DFT results

We ran r2SCAN+rVV10 on hexagonal MgTe(10-10) grown on orthorhombic GeSe(100) and found that its ideal work of separation is 0.375 J m⁻², its minimum interfacial distance is 2.84 Å and its dipole-induced potential shift at the interface is 0.520 eV.

We ran r2SCAN+rVV10 on I-42d AgInS2(101) on F-43m GaSb(110) and found that its ideal work of separation is 0.692 J m⁻², its minimum interfacial distance is 2.37 Å and its dipole-induced potential shift at the interface is 0.690 eV.

When the tetragonal SnF4(001)/t-HfO2(001) heterojunction is calculated with r2SCAN+rVV10 with HSE06 band edges, the valence-band offset (film minus the substrate) is -1.73 eV and the conduction-band offset (film minus the substrate) is -2.49 eV.

When Y(0001) on YF3(010) (β-YF3 structure) is calculated with r2SCAN+rVV10 (remark: this method failed a lab check: a work of adhesion's change between two substrates), the ideal work of separation is 0.900 J m⁻², the work of adhesion (limited to the metal's work of cohesion) is 0.898 J m⁻² and the equilibrium contact angle is 105 °.

We ran r2SCAN+rVV10 on bilayer HfNBr (remark: this method failed a lab check: normal stiffness) and found that its k_n is 52.1 GPa/nm.

We ran r2SCAN on L12 AlCu3 and found that its magnetization M is 0.00 μB per atom.

When Pm-3m BaSnO3(100) on Pnma SrZrO3(010) is calculated with r2SCAN+rVV10, the ideal work of separation is 3.10 J m⁻², the minimum interfacial distance is 2.03 Å and the dipole-induced potential shift at the interface is 1.55 eV.

We ran r2SCAN+rVV10 on rutile-type IrO2(110) grown on hexagonal YSi2(10-10) and found that its ideal work of separation is 3.48 J m⁻², its minimum interfacial distance is 1.71 Å and its work function difference (film minus the substrate) is 1.46 eV.

We ran r2SCAN+rVV10 with HSE06 band edges on Im-3m Mo(111) on P63/mmc BN(0001) (remark: this method failed a lab check: a barrier's change between two metals on one substrate) and found that its electron injection barrier is 1.36 eV and its hole injection barrier is 4.15 eV.

We ran r2SCAN on InP(001) with a PtSi overlayer and found that its interface energy per unit area is 0.736 J m⁻².

When MgCu2-type NdPt2(100) grown on cubic ScAl3(100) is calculated with r2SCAN+rVV10, the ideal work of separation is 3.32 J m⁻², the minimum interfacial distance is 2.42 Å and the work function difference (film minus the substrate) is -0.112 eV.

When face-centered cubic Au(111) grown on monoclinic BiO2(111), fit 2 is calculated with r2SCAN+rVV10, the minimum interfacial distance is 2.13 Å and the dipole-induced potential shift at the interface is -0.974 eV.

When cubic TiN(100) on cubic SrTiO3(100) is calculated with r2SCAN+rVV10 with HSE06 band edges (remark: this method failed a lab check: a barrier's change between two metals on one substrate), the electron injection barrier is 0.118 eV and the hole injection barrier is 3.22 eV.

When Cd9O2S7 (P-4m2) (carriers: electrons) is calculated with HSE06, the HSE06 conduction-band effective mass in the light-mass direction is 0.26 m0, the assured electron density-of-states effective mass (HSE06) is 0.36 m0, the electron complexity factor (HSE06) is 0.9, the assured n-type complexity factor calculated with the HSE06 hybrid functional is 0.9, the smallest HSE06-calculated vertical energy difference between the electron band and the next band near the CB edge is 0.89 eV and the minimum vertical separation between the two lowest conduction bands near the CBM (HSE06, up to 5 eV) is 0.89 eV.

We ran r2SCAN+rVV10 on Pm-3m NiAl(111) on R-3c InF3(0001) and found that its minimum interfacial distance is 1.79 Å and its dipole-induced potential shift at the interface is -0.735 eV.

When the cubic CdS(110)/rhombohedral KErTe2(10-11) heterojunction is calculated with r2SCAN+rVV10 with HSE06 band edges (remark: 4f levels left out), the valence-band offset (film minus the substrate) is -1.48 eV and the conduction-band offset (film minus the substrate) is -1.01 eV.